Computed values

Compound  Space group  Theory  Result
Ta4VRu3  Pmmm  DFT (r2SCAN)  R(450 nm) 56 %; R(550 nm) 57 %; R(633 nm) 58 %; R(650 nm) 58 %
HfIrAuZn  I-4m2  DFT (r2SCAN)  volume 16.1 Å^3/atom